Calculated properties

formula; symmetry; method; formation enthalpy [eV atom⁻¹]; measured
NiMn3Mo2N6; R-3m, no. 166; DFT (r2SCAN); -0.5; -
Hf2N2Se; P-3m1; DFT (r2SCAN); -1.9; -
CdSe2O5; Pbcn, no. 60; r2SCAN+rVV10; -1.0; CdSe2O5 (phase not stated): formation enthalpy -827.7 kJ/mol, or -1.072 eV/atom (298 K, approximate, derived from dissolution enthalpy, acid solution calorimetry)
KSrCa3Co8GaGe7; I4mm, no. 107; r2SCAN+rVV10; -0.3; -
Pb2LuTaO6 (lead lutetium tantalate); Pnma, no. 62; r2SCAN+rVV10; -2.6; -
Ru7RhGe12; P2_12_12, no. 18; DFT (r2SCAN); -0.3; -
Sr2Sc7Hf2In3C3O2; P4mm; DFT (r2SCAN); -1.2; -
LaYAl2O6; P2_1/m, no. 11; DFT (r2SCAN); -3.6; -
Ba5Ge2N6; C2/c, no. 15; r2SCAN+rVV10; -0.8; -
NdSmO2Br2; Pmma, no. 51; r2SCANh; -3.2; -
AgCd4Al(BF4)4F12; P-1, no. 2; r2SCAN+rVV10; -2.6; -
NaNd2Co2Si2; I4/mmm; r2SCAN+rVV10; -0.5; -